Computed values

r2SCAN meta-GGA predicts that Sr3MgOs2O9 [P-3m1] has an electron effective mass for density of states calculations of 5.1 m_e, an effective density of states in the conduction band at room temperature of 2.9e+20 cm^-3, an energy distance to the next-lowest conduction band with the same spin orientation of 0.19 eV, a hole effective mass of 2.3 m_e, an effective hole mass for density of states calculations of 8.6 m_e and a valence-band effective DOS at room temperature of 6.3e+20 cm^-3.
r2SCAN meta-GGA predicts that calcium tantalum oxide (Ca<sub>6</sub>TaO<sub>8</sub>) [Fm-3m] has an optical dielectric constant (real part, 633 nm) of 2.0 and an imaginary permittivity ε″ at 633 nm of 0.08.
r2SCAN meta-GGA predicts that Mg2MnIn3S8 [C2/m] has a bulk modulus K of 71 GPa.
r2SCAN meta-GGA predicts that SrCoGe2 [R-3m] has a plasma frequency ω<sub>p</sub> of 4.25 eV, an RMS Fermi velocity of 4.98 ×10⁵ m/s, a resistivity–mean free path product (ρλ) of 15.5 ×10⁻¹⁶ Ω m², a ħω_p,min of 2.94 eV, a largest intraband plasma frequency of 4.78 eV and a ρλ product along the best axis of 12.8 ×10⁻¹⁶ Ω m².
r2SCAN meta-GGA gives lutetium copper silicide (LuCu<sub>2</sub>Si<sub>2</sub>) [I4/mmm] a 400–700 nm absorption cross section per volume of a sphere in water in the small-particle limit of 14 μm²/μm³ and a 700–1350 nm absorption cross section per volume of a sphere in water in the small-particle limit of 6.3 μm²/μm³.
r2SCAN meta-GGA predicts that Ca2FePt3Si4 [P-4m2] has an orbital-resolved DOS at E<sub>F</sub> for Ca 3d (eV⁻¹ per Ca atom) of 0.25, an orbital-resolved DOS at E<sub>F</sub> for Fe 3d (eV⁻¹ per Fe atom) of 1.09, an orbital-resolved DOS at E<sub>F</sub> for Pt 5d (eV⁻¹ per Pt atom) of 0.19 and an orbital-resolved DOS at E<sub>F</sub> for Si 3p (eV⁻¹ per Si atom) of 0.28.
HSE06 hybrid DFT gives calcium bismuth oxide (CaBi<sub>2</sub>O<sub>4</sub>) [C2/m] a calculated minimum direct band gap of 3.17 eV, a calculated band gap with SOC of 2.81 eV and a calculated direct band gap with SOC of 3.11 eV.
r2SCAN+SOC predicts that cesium rubidium palladium iodide (CsRbPdI<sub>4</sub>) [Pmmm] has a valence-band spin-splitting energy of 0.00 meV, a valence-band spin-splitting strength α<sub>v</sub> of 0.00 eV Å, a spin-orbit-induced spin splitting in the conduction band of 0.00 meV and a coefficient α of the linear-in-k spin splitting in the conduction band of 0.00 eV Å.
r2SCAN meta-GGA gives rubidium palladium fluoride (Rb<sub>2</sub>PdF<sub>6</sub>) [P6<sub>3</sub>mc] a bulk/shear modulus ratio of 1.99, a v<sub>l</sub> of 3.09 km s⁻¹, a sound velocity v<sub>T</sub> (shear mode) of 1.69 km s⁻¹, a Debye sound velocity v<sub>D</sub> of 1.89 km s⁻¹, a T<sub>Debye</sub> of 220 K and a κ<sub>ph</sub>,min of 0.55 W/(m K).
r2SCAN meta-GGA predicts that the Mg-Co-Al compound MgCo<sub>2</sub>Al<sub>3</sub> [P4/mmm] has an unscreened Drude plasma frequency ħω_p of 4.99 eV, a lowest principal unscreened plasma frequency of 4.84 eV, a lowest-energy plasmon of 17.11 eV, a plasmonic figure of merit −ε′/ε″ at 633 nm of 0.15, a solar absorptance α<sub>s</sub> (opaque) of 41 % and a fraction of daylight transmitted by a 10-nm-thick film of 24 %.
r2SCAN meta-GGA predicts that AcPtH2 [R-3m] has a fraction of daylight transmitted by a 10-nm-thick film of 79 %, a width of the energy range where the principal components of Re ε differ in sign of 0.00 eV and a mean imaginary dielectric constant ε₂ due to interband transitions at wavelengths of 800 to 2500 nm of 11.
r2SCAN meta-GGA predicts that copper arsenide (CuAs<sub>2</sub>) [P2<sub>1</sub>/c] has a mean Bader charge on copper atoms of 0.23 e and a mean Bader charge on arsenic atoms of -0.12 e.
r2SCAN+rVV10 predicts that C<sub>13</sub>H<sub>10</sub>Cl<sub>2</sub>O<sub>3</sub> [P-1] has a V/N of 10.5 Å3/atom.
r2SCAN meta-GGA gives palladium platinum germanide (Pd<sub>2</sub>PtGe) [Fmmm] a crystallographic density D<sub>x</sub> of 13.3 g/cm³.
r2SCAN meta-GGA predicts that palladium silver sulfide (Pd<sub>3</sub>AgS) [Pma2] has an unscreened Drude plasma frequency ħω_p of 3.26 eV, a lowest principal unscreened plasma frequency of 2.86 eV, a solar absorptance α<sub>s</sub> (opaque) of 50 %, a fraction of daylight transmitted by a 10-nm-thick film of 37 %, a width of the energy range where the principal components of Re ε differ in sign of 0.00 eV and a mean imaginary dielectric constant ε₂ due to interband transitions at wavelengths of 800 to 2500 nm of 23.
r2SCAN meta-GGA predicts that Rh<sub>4</sub>SiSb<sub>3</sub> [Pm] has a mean imaginary dielectric constant ε₂ due to interband transitions at wavelengths of 800 to 2500 nm of 16.